Calculated properties

LC-ωPBE-D3(BJ)/SMD//B3LYP-D4 run on the aqueous cleavage of the Si-O bond of Si(OH)F2-OSi(OH)3 (a cluster model of SiO2) by OH⁻ with N(CH3)4⁺, 3 further explicit waters, etchant at 1 mol/L, its parts already together, associative path (remark: this method missed its lab check; in ωB97M-V/SMD it lies below a neighboring minimum, so is no barrier from that side) finished: Gibbs free energy of the first transition state (Si-O bond formation) relative to the separated reactants at 25 °C = -18.3 kJ mol⁻¹